Simulation summary

| Formula | System | Functional | Remark | Calculated band centre of the majority-spin Pb s impurity band in the band gap above the VBM [eV] | Calculated lower band edge of the majority-spin Pb s defect band within the gap, above EV [eV] | Calculated top of the majority-spin-channel Pb s defect band in the gap, referenced to the VBM [eV] | Occupancy of the majority-spin Pb s-like gap state [%] | Percentage of the majority-spin Pb s in-gap level residing on the Pb atom [%] |
|---|---|---|---|---|---|---|---|---|
| AlN (space group P63mc) doped with 1.3×10²¹ cm⁻³ Pb (2.78% of the Al sublattice) | non-SOC calculation, ordered array of neutral impurities, host at its undoped r2SCAN lattice constants | HSE06 on r2SCAN geometries | not checked against measurements | 2.92 | 2.75 | 2.97 | 100 | 36 |